Simulation summary

formula; space group; case; method; result
ZrCu₂Sb₂; P-3m1, #164; -; DFT (PBEsol); density of states within about 0.2 eV of the Fermi energy 0.377 states/eV per atom
Ga₂YLaO₆; P4/mmm, #123; -; HSE06@PBE; calculated band gap 4.83 eV
MnP-type NiSi; Pnma; +1.5% biaxial strain in the (001) plane; DFT (PBE); density of states within about 0.2 eV of the Fermi energy 0.254 states/eV per atom
Ta₃Ti₃C₄N₂; P4mm, #99; -; PET-OMat-S (machine-learned potential); elastic tensor component C44 135.1 GPa